DFT results

Pt2Ge (P63/mmc), (10-12) surface
functional: DFT-r2SCAN
remark: perhaps lowered by a distortion
surface energy: 1.22 J/m2

monoclinic Tl2CuAsO4 (P21)
functional: DFT-r2SCAN
calculated band gap: 1.95 eV

rhombohedral CaY12Zr2TcO24 (R-3)
functional: DFT-r2SCAN
remark: the magnetic order is undecided
largest atomic moment: 0.67 μB
magnetisation: 0.02 T
lead of parallel spins over the best other order: 0.0 meV per magnetic atom

alpha-manganese molybdate
functional: r2SCAN+U
net magnetic moment: 0.00 μB/atom

triclinic Ca5V3O13 (P1)
functional: DFT-HSE06
calculated least direct gap: 3.60 eV

monoclinic Zr9Ga2C6 (C2/m)
functional: DFT-r2SCAN
bulk modulus: 120 GPa

trigonal Ba2GaNbO6 (P-3m1), (10-12) face
functional: DFT-r2SCAN
surface energy: 1.13 J/m2

cubic SrLa2O4 (Fd-3m), (111) face
functional: DFT-r2SCAN
surface energy: 1.04 J/m2

cubic HoNi4In (F-43m), (100) face
functional: RPBE
adsorption energy of whole NH3 in RPBE: -0.77 eV

rhombohedral CaIn(OH)S2 (R-3m)
functional: HSE06+D3
volume: 17.1 Å³/atom

tetragonal LiUO2(AsO4)·4H2O (P4/n)
functional: DFT-HSE06
calculated least direct gap: 5.02 eV
calculated band gap with spin-orbit coupling: 4.63 eV

tetragonal AgPb2Nb3O10 (I41/amd)
functional: DFT-r2SCAN
electron self-trapping energy: 0.22 eV
depth of the self-trapped electron's level: 0.67 eV